Calculated properties

ordered Zr0.5Ti0.5C [#166], (11-20)-oriented surface, t_film = 6.4 Å by PBEsol → specific surface energy 3.43 J m⁻²